## Sc₃AsS₂ [P-3m1], spin-orbit: if heavy
anisotropic Eliashberg theory in r2SCAN results
anisotropic Eliashberg T_c (r2SCAN, with any spin-orbit correction): 1.8 K